m-ZrO2, Ga incorporated on the Zr sublattice (Ga_{Zr}), net spin 2 μB at charge +1 and 1 μB at charge 0, in a metastable form at charge 0; HISS (remark: the same atoms are lower as another defect; the host also self-traps holes; such values missed their lab check); vertical hole photoionization energy of the defect in charge state +1: 2.80 eV
ZB Al0.67Sc0.33N:Hf,C (4.17% of cations replaced by Hf, 4.17% of anions by C), stress-free, one quasi-random Al30Sc16Hf2C2N46 cell; r²SCAN+rVV10; average volume per cation: 23.76 Å³
reaction Al(CH3)* + H* → Al* + CH4* on Al/Cu-terminated η2-CuAl(001) (axes b < c < a); optB88-vdW//rev-vdW-DF2 (remark: the same calculation in rev-vdW-DF2 missed its lab check; a lower minimum lies just before the saddle); activation barrier from reactants adsorbed at infinite separation: 1.50 eV
amorphous SiO2 (densified), reaction Si-O + H2 → Si-H + H-O of one molecule with one Si-O bond, at one 1.65 Å bond picked for a low transition state, with the attacked Si bonded to 4 O, and the leaving O to 2 Si at an angle of 123° to the bond; transition-state theory on r²SCAN+rVV10 (remark: not checked against measurements; the glass is a bond-switching model; no tunnelling or back reaction); log₁₀ A (pre-exponential factor A in s⁻¹, with zero-point correction, 25 °C): 11.4; log10 rate coefficient (s⁻¹, molecule already at the bond, 400 °C): -1.4; reaction rate per bond at 400 °C in equilibrium with a gas reservoir at 1 bar (log10 of the value in s⁻¹): -6.5; log₁₀ A (pre-exponential factor A in s⁻¹, with zero-point correction, 400 °C): 11.2; log10 rate coefficient (s⁻¹, molecule already at the bond, 900 °C): 3.8; reaction rate per bond at 900 °C in equilibrium with a gas reservoir at 1 bar (log10 of the value in s⁻¹): -0.8
interstitial Sn in amorphous Ta39Al14N47, relaxed from the largest voids, mean over sites; PBEsol on r²SCAN geometries (remark: not checked against measurements; a learned potential made the glass); E_sol vs. bulk Sn: 2.23 eV
amorphous In-Ga-Zn-O (In:Ga:Zn = 5:1:3), Zn atom (bonded to 4 O; 2.50 Å from the defect) at an O vacancy with one H 2.5 Å away (charge -1; as H on metal; the missing O was bonded to 3 In and 1 Zn; the metals nearest to the vacant site are In at 1.6 Å, In at 1.8 Å, Zn at 2.7 Å, In at 2.7 Å and In at 3.3 Å); LAK on r²SCAN geometries (remark: such values missed their lab check; a learned potential made the glass; metals trap two of the electrons, and in HSE06 such forms are almost never as stable as charge +1); C_Q (e²qQ/h) of ⁶⁷Zn: -36.4 MHz
Sn-doped BP (F-43m, 3.12% of B sites substituted, 1.3×10²¹ cm⁻³), periodic array of neutral dopants, at the undoped r2SCAN lattice, no spin-orbit coupling; LAK on r²SCAN geometries (remark: the same calculation in HSE06 missed its lab check); computed energy gap change due to doping, between the band edges of host character: -0.163 eV
diamond(111), with one H on each top C atom, ordered monolayer of the alkene C8H8 (C-H* + R-CH=CH2 → C-CH2CH2R*, R = phenyl), 3.65 molecules per nm², 1 per cell; optB88-vdW on rev-vdW-DF2 geometries (remark: this kind of calculation missed its lab check; such changes were mostly too negative); surface-dipole contribution to the work function change on coating (vacuum-level step, no band bending): -0.03 eV
V_O–F complex near the interface of Al2O3 with In-terminated InP(001), 0.1 Å into the amorphous Al2O3 from interface 1, the upper cation-terminated (001) face of InP against Al2O3; HSE06 hybrid DFT (remark: one site in one model; includes a wider rearrangement of the stack; a lower structure may be missing; not checked against measurements); fluorine binding energy relative to the interstitial 5.8 Å inside amorphous Al2O3, with the Fermi level at the InP valence band maximum (positive if bound): 3.46 eV
Sb-for-Si substitution at a Si dangling bond whose Si is back-bonded to two C and one N, near the nitrided SiO2/4H-SiC(11-20) interface, 0.7 Å into the 4H-SiC from interface 1; HISS (remark: one site in one model; one charge is only metastable; the same calculation in HSE06 missed its lab check); 0/-1 trap level above the valence band edge of 4H-SiC: 4.33 eV
rock-salt PbSe, C incorporated on the Se sublattice (C_{Se}); r²SCAN+rVV10 with HSE06 band edges + a hydrogenic model with r²SCAN's band mass (remark: spin-orbit coupling matters here, and is left out; this method missed its lab check); (−1/0) level relative to the valence band maximum: 0.00 eV; (−1/0) level's depth below the conduction band minimum: 0.72 eV; (−2/−1) level relative to the valence band maximum: 0.00 eV; (−2/−1) level's depth below the conduction band minimum: 0.72 eV
loss of one Cl atom from adsorbed RhCl3 to the Rh(111) surface, leaving RhCl2* and Cl*, at a CO precoverage of 9.9 per nm², 1.01 nm² cell; optB88-vdW//rev-vdW-DF2 (remark: the same calculation in rev-vdW-DF2 missed its lab check on clean surfaces' barriers; the clean surface's value is doubtful); difference in gas-referenced transition-state energy between the covered and clean surfaces (covered − clean): 3.19 eV
Ni at the coincidence interface of Ru(0001) with N-terminated TiN(111), one solute atom per 1.01 nm², matched at 16:13 surface cells, rotated by 13.9°, TiN strained by 0.3% and 0.3%; DFT (PBEsol) (remark: the same calculation in r2SCAN missed its lab check; an idealized interface, with no sites tried inside the TiN); effect of solute on work of separation, per solute atom, Rice-Wang (positive = cohesion-enhancing, negative = embrittling), TiN-side fracture surface carrying the solute: -0.07 eV
reaction CH4* → CH3* + H* on Si-terminated Mo3Si(110) precovered with 7.4 CH3 per nm², 1.35 nm² cell; harmonic transition-state theory on RPBE//rev-vdW-DF2 (remark: the layer has a lower arrangement that the search missed; the barrier may be too high, as the path starts above the reactants' lowest state; the layer rearranges into a higher form than its reference, and a lower one may exist); log₁₀ of the forward rate constant kf (s⁻¹) at 200 °C: -11.3; log₁₀ of the forward rate constant kf (s⁻¹) at 300 °C: -7.7; log₁₀ of the forward rate constant kf (s⁻¹) at 400 °C: -5.1; log10(reaction probability per collision from the gas) at 300 °C, site blocking by the layer ignored: -20.8
an extra F atom in amorphous Ru72B28, mean over cells, most stable site half filled in equilibrium with ideal F2 gas; RPBE on rescaled r²SCAN geometries (remark: not checked against measurements; a most stable site has a host atom moved to another place, and a lower one may have been missed; a site's energy may be too low, if the glass itself settled; a learned potential made the glass); log₁₀(P_gas/1 bar) at T = 25 °C: 0.0; log₁₀(P_gas/1 bar) at T = 100 °C: 1.7; log₁₀(P_gas/1 bar) at T = 400 °C: 4.4
monoclinic HfO2 [P21/c], F on O's site next to Sr on Hf's site, charge 0, spin 1/2, on the O site with 3 Hf at a mean 2.08 Å, about C1 symmetry, nucleus: Hf with 7 O at 2.03 to 2.27 Å, 3.91 Å from the atom with the most spin; HSE06 hybrid DFT (remark: this charge is never the stable one); N↑ − N↓ in the atom's Voronoi cell: 0.006 electrons; p-projected spin magnetization within the atom's PAW sphere: 0.002 electrons; d-orbital spin population in the atom's PAW sphere: 0.004 electrons
amorphous In-Ga-Zn-O (In:Ga:Zn = 2:3:1), O atom (bonded to 1 In and 2 Ga; 3.91 Å from the defect) at interstitial H (charge -1; as a hydroxyl; nearest metals In at 2.6 Å, Ga at 2.8 Å, In at 2.9 Å, Ga at 3.0 Å and In at 3.1 Å); HSE06 on r²SCAN geometries (remark: such values missed their lab check; a learned potential made the glass; metals trap two of the electrons, and in HSE06 such forms are almost never as stable as charge +1; includes a lasting rearrangement of the glass); C_Q (e²qQ/h) of ¹⁷O: 4.23 MHz
amorphous GeS2, reaction Ge-S + H2S → Ge-SH + H-S of one molecule with one Ge-S bond, at one 2.15 Å bond picked for a low transition state, with the attacked Ge bonded to 3 S, and the leaving S to 2 Ge at an angle of 105° to the bond; transition-state theory on r²SCAN+rVV10 (remark: not checked against measurements; a learned potential made the glass; the attacked bond doesn't fully break; no tunnelling or back reaction); log₁₀ A (pre-exponential factor A in s⁻¹, with zero-point correction, 900 °C): 13.3
Pd at the coincidence interface of Cu(001) with TiN(001), one solute atom per 0.83 nm², matched at 13:9 surface cells, rotated by 33.7°, TiN strained by 1.5% and 1.5%; DFT (PBEsol) (remark: the same calculation in r2SCAN missed its lab check; an idealized interface, with no sites tried inside the TiN); free-surface minus interface segregation energy per solute atom (Rice-Wang, negative = embrittling), with the solute on the Cu fracture surface: 0.31 eV
theta-Al2O3, Mg–Mg complex (Mg_{Al}–Mg_{Al}), charge 0, spin 1, on the Al site with 6 O at a mean 1.93 Å and the Al site with 6 O at a mean 1.93 Å, about Ci symmetry, nucleus: O with 3 Al at 1.76 to 1.89 Å, 2.95 Å from the atom with the most spin, mean of 2 alike; r²SCAN on HSE06 geometries; quadrupolar coupling constant χ of oxygen-17: 2.20 MHz; N↑ − N↓ in the atom's Voronoi cell: 0.042 electrons
AlCo [Pm-3m], random distribution of interstitial carbon, 11.8 per 100 lattice sites, begun with parallel moments; DFT (PBEsol) (remark: a cell changed shape, which a film might not allow; not fully relaxed); smallest nearest-neighbour separation between carbon atoms: 2.77 Å; minimum interatomic distance r_min for C-Al pairs: 1.96 Å; minimum interatomic distance r_min for C-Co pairs: 1.68 Å; smallest nearest-neighbour separation between aluminum atoms: 2.61 Å; minimum interatomic distance r_min for Al-Co pairs: 2.24 Å; smallest nearest-neighbour separation between cobalt atoms: 2.46 Å
surface reaction Ir(acac)3(ads) → Ir(acac)2(ads) + acac(ads) on Ir(211) at an initial H coverage of 5.5 nm⁻², 1.82 nm² cell, acac: acetylacetonate; RPBE//rev-vdW-DF2 (remark: DFT didn't follow the whole path; the clean surface's value is doubtful; it binds differently on the clean surface); difference in gas-referenced transition-state energy between the covered and clean surfaces (covered − clean): 1.47 eV
the aqueous cleavage of the Sc-N bond of ScF2(H2O)-NHSc(OH)2(H2O) (a cluster model of ScN) by acid hydrolysis with H3O⁺, 3 further explicit waters, etchant at 1 mol/L, hydrolysis; ωB97M-V/C-PCM//B3LYP-D4 (remark: this method missed its lab check; the metal has fewer neighbors than in many solids, so may react far more easily than its film; the metal may hold too few waters; ωB97M-V's barriers on metals are below measured ones; forms with a further bridge, which can be much lower, were left out); overall free-energy barrier ΔG‡ (25 °C, largest climb from the reactants or any earlier minimum): 62.9 kJ/mol; base-10 logarithm of the per-bond Eyring rate in s⁻¹ at 25 °C and an etchant concentration of 1 mol L⁻¹: 1.8
splitting of surface-bound (CH3)3CNH2 into surface-bound CH3C(CH2)(CH3)NH2 and one H adatom on Ru(0001) with C6H5C2H5 preadsorbed at an areal density of 1.3 nm⁻², 1.59 nm² cell, PhEt: ethylbenzene; rev-vdW-DF2 (remark: this method missed its lab check on clean surfaces' barriers; the clean surface's cell may differ in width); difference in gas-referenced transition-state energy between the covered and clean surfaces (covered − clean): 0.35 eV
rhombohedral perovskite AlLaO3, N incorporated on the O sublattice (N_{O}), charge +3, C1 symmetry, local vibrational mode: the 3rd highest of 3 found about its light atoms; PBEsol at r²SCAN's lattice (remark: its lab check passed, but had no case like this; may lie within the host's longitudinal optical band); ω_harm: 759 cm⁻¹
reaction of 1,3-cyclohexadiene (chd*) to cyclo[CH2CHCHCHCHCH]* + H* on O-covered Mo(110) with 10.7 O per nm², 1.12 nm² cell, chd: 1,3-cyclohexadiene; rev-vdW-DF2 (remark: this method missed its lab check on clean surfaces' barriers; the layer has a lower arrangement that the search missed; the layer rearranges into a higher form than its reference, and a lower one may exist); difference in gas-referenced transition-state energy between the covered and clean surfaces (covered − clean): 0.66 eV
zinc-blende Ge0.5Si0.5 [F-43m], Be incorporated on the Ge sublattice (Be_{Ge}), ordered model, charge -2; PBEsol (partly with r²SCAN force constants) + T-matrix (remark: not checked against measurements; from a small supercell, whose images affect the defect strongly; the real, disordered material conducts heat much less well); lowest-lying phonon scattering resonance frequency, phase-shift derived, sharp or broad: 4.3 THz
amorphous In-Ga-Zn-O (In:Ga:Zn = 1:3:6), Zn atom (neighbours O at 1.86, 1.95, 1.96 and 2.25 Å; nearest metal Ga at 2.75 Å), defect-free, quenched sample 8; HSE06 ΔSCF on r²SCAN geometries (remark: not checked against measurements; a learned potential made the glass); Zn 2p BE shift vs. mean Zn BE of the defect-free film: -0.22 eV
Ge dangling bond (backed by three Ge) with added F near the interface of GeO2 on Ge(001) (model 2), 0.0 Å into the Ge from interface 2; HSE06 hybrid DFT (remark: one site in one model; the site was built around H, so may be tight; a lower structure may be missing; not checked against measurements); E_bind of F (isolated-atom reference, positive = stable against loss of the atom), same charge 0 with and without the atom: 4.27 eV; energy gained on binding a free fluorine atom when the Fermi level lies at the valence band maximum of germanium: 4.27 eV; binding energy Eb with respect to a free F atom (EF at Ge mid-gap, Eb > 0 if bound): 3.95 eV; binding energy Eb with respect to a free F atom (EF at the Ge CBM, Eb > 0 if bound): 3.62 eV
a shorted capacitor of wurtzite Al0.67Sc0.33N (0001) between Pt(111) electrodes, 8 cation planes thick, ordered alloy with zigzag chains of the rarer cation, fcc Pt strained to fit the film, abrupt single-domain model, with Ta in place of the metal of the electrode's first plane at its top interface, polarized away from the top interface; r²SCAN+rVV10 (remark: not checked against measurements); mean cation–anion relative polar displacement along the plane normal in the bulk: 0.50 Å
the gas-phase silylation MoF5 + SiHCl3 → Mo(SiCl3)F4 + HF; PBE0-D3(BJ)//ωB97X-D3(BJ) (ωB97X-V for some structures) (remark: not checked against measurements); enthalpy of activation at 298 K (doublet pathway, from separated reactants): 134.6 kJ/mol
(OH + H)/Ge(100)-(2×1) with one pair on every dimer and all pairs oriented alike along the row, band of the torsion of CH3 bonded to C (mixed with the skeletal bend at N bonded to two C and Hf; skeletal bend at Hf bonded to three N and O; one mode per cell) at the reacting site after the step O-H* + Hf(NEtMe)4 → O-Hf(NEtMe)3* + HNEtMe, 1.3 nm² cell; DFT (PBEsol) (remark: not checked against measurements; the product may have lower forms); infrared intensity I⊥ (per cell, field perpendicular to the surface plane): 7.9 km/mol